Simulation summary

When Nb2PtS6 (C2/m) is calculated with r²SCAN+rVV10, the average QTAIM charge of Pt is 0.19 e, the average QTAIM charge of Nb is 1.94 e and the average QTAIM charge of S is -0.68 e.
When La2NiRh3 (R-3m) is calculated with r2SCAN, the average QTAIM charge of La is 1.31 e, the average QTAIM charge of Ni is -0.28 e and the average QTAIM charge of Rh is -0.78 e.
We ran r2SCAN on Ca6OPd2 (P21/c) and found that its average QTAIM charge of Ca is 1.24 e, its average QTAIM charge of Pd is -2.93 e and its average QTAIM charge of O is -1.59 e.
We ran r²SCAN+rVV10 on AgCsI4Zn (P21/m) and found that its average QTAIM charge of Cs is 0.84 e, its average QTAIM charge of Ag is 0.36 e, its average QTAIM charge of Zn is 0.82 e and its average QTAIM charge of I is -0.50 e.
When HfRh2Ti (Fm-3m) is calculated with r2SCAN, the average QTAIM charge of Hf is 1.63 e, the average QTAIM charge of Ti is 1.43 e and the average QTAIM charge of Rh is -1.53 e.
We ran r2SCAN on Al2Cu5Mn (P4/mmm) and found that its average QTAIM charge of Mn is 0.54 e, its average QTAIM charge of Cu is -0.71 e and its average QTAIM charge of Al is 1.50 e.
When CGe2Y6 (P21/c) is calculated with r2SCAN, the average QTAIM charge of Y is 1.24 e, the average QTAIM charge of Ge is -2.51 e and the average QTAIM charge of C is -2.43 e.
We ran r2SCAN on Mg4Rh (I4/m) and found that its average QTAIM charge of Mg is 1.21 e and its average QTAIM charge of Rh is -4.83 e.
When AlCoLa (Pnma) is calculated with r2SCAN, the average QTAIM charge of La is 1.11 e, the average QTAIM charge of Co is -1.72 e and the average QTAIM charge of Al is 0.61 e.
When Al2La3Ni2 (Pbcm) is calculated with r2SCAN, the average QTAIM charge of La is 1.08 e, the average QTAIM charge of Ni is -1.53 e and the average QTAIM charge of Al is -0.10 e.
When C5H12F5N2P (Cc) is calculated with r²SCAN+rVV10, the average QTAIM charge of C is 0.42 e, the average QTAIM charge of H is 0.07 e, the average QTAIM charge of P is 3.77 e, the average QTAIM charge of N is -1.26 e and the average QTAIM charge of F is -0.83 e.
We ran r2SCAN on Mg2Pt5In (Pbam) and found that its average QTAIM charge of Mg is 1.65 e, its average QTAIM charge of Pt is -0.81 e and its average QTAIM charge of In is 0.75 e.
We ran r²SCAN+rVV10 on C10H15ClCuN2O2S (P-1) and found that its average QTAIM charge of Cl is -0.67 e.
We ran r2SCAN on CoNiP2 (Pmc21) and found that its average QTAIM charge of Co is 0.27 e, its average QTAIM charge of Ni is 0.25 e and its average QTAIM charge of P is -0.26 e.
When IrNbNi2 (P4/mmm) is calculated with r2SCAN, the average QTAIM charge of Nb is 1.44 e, the average QTAIM charge of Ni is -0.19 e and the average QTAIM charge of Ir is -1.05 e.
When BiLa4Se3 (Pmmm) is calculated with r²SCAN+rVV10, the average QTAIM charge of La is 1.54 e, the average QTAIM charge of Bi is -1.62 e and the average QTAIM charge of Se is -1.52 e.
We ran r²SCAN+rVV10 on C7H6N2O5 (Cc) and found that its average QTAIM charge of C is 0.24 e, its average QTAIM charge of H is 0.10 e, its average QTAIM charge of O is -0.62 e and its average QTAIM charge of N is 0.38 e.
We ran r2SCAN on C8KO8Y (P4/mcc) and found that its average QTAIM charge of K is 0.90 e, its average QTAIM charge of Y is 2.38 e, its average QTAIM charge of C is 0.89 e and its average QTAIM charge of O is -1.30 e.
When CdGeO3 ilmenite (R-3) is calculated with r2SCAN, the average QTAIM charge of Cd is 1.34 e, the average QTAIM charge of Ge is 2.51 e and the average QTAIM charge of O is -1.28 e.
When AgAsNiO5 (P-1) is calculated with r²SCAN+U, the average QTAIM charge of Ag is 1.11 e, the average QTAIM charge of Ni is 1.50 e, the average QTAIM charge of As is 2.81 e and the average QTAIM charge of O is -1.08 e.
We ran r2SCAN on Mo2Ru6B (Fm-3m) and found that its average QTAIM charge of Mo is 0.89 e, its average QTAIM charge of Ru is -0.29 e and its average QTAIM charge of B is -0.05 e.
When O3W (Pnma) is calculated with r2SCAN, the average QTAIM charge of W is 3.25 e and the average QTAIM charge of O is -1.08 e.
When Al3Au7La2 (P2/m) is calculated with r2SCAN, the average QTAIM charge of La is 1.68 e, the average QTAIM charge of Au is -1.09 e and the average QTAIM charge of Al is 1.43 e.
We ran r²SCAN+rVV10 on Cs3Eu4Cl12 (Im-3) and found that its average QTAIM charge of Cs is 0.89 e, its average QTAIM charge of Eu is 1.73 e and its average QTAIM charge of Cl is -0.80 e.
We ran r2SCAN on CSbSc4Si (Cmcm) and found that its average QTAIM charge of Sc is 1.56 e, its average QTAIM charge of Si is -2.13 e, its average QTAIM charge of C is -2.25 e and its average QTAIM charge of Sb is -1.88 e.
We ran r2SCAN on Ag6CaLa5 (Cmmm) and found that its average QTAIM charge of Ca is 1.33 e, its average QTAIM charge of La is 1.32 e and its average QTAIM charge of Ag is -1.32 e.
When TaV2P (Cmcm) is calculated with r2SCAN, the average QTAIM charge of Ta is 0.62 e, the average QTAIM charge of V is 0.63 e and the average QTAIM charge of P is -1.88 e.
When alpha-GaLiO2 is calculated with r2SCAN, the average QTAIM charge of Li is 0.90 e, the average QTAIM charge of Ga is 1.96 e and the average QTAIM charge of O is -1.43 e.
We ran r²SCAN+rVV10 on Bi4InSr2 (I4/mmm) and found that its average QTAIM charge of Sr is 1.36 e, its average QTAIM charge of In is -0.11 e and its average QTAIM charge of Bi is -0.65 e.
We ran r2SCAN on Rh4Sn6Zr (I-42m) and found that its average QTAIM charge of Zr is 1.55 e, its average QTAIM charge of Rh is -0.96 e and its average QTAIM charge of Sn is 0.38 e.
When O9V5 (P1) is calculated with r²SCAN+U, the average QTAIM charge of V is 2.11 e and the average QTAIM charge of O is -1.17 e.
When IrNbRhTi (I-4m2) is calculated with r2SCAN, the average QTAIM charge of Ti is 1.44 e, the average QTAIM charge of Nb is 1.20 e, the average QTAIM charge of Rh is -1.01 e and the average QTAIM charge of Ir is -1.63 e.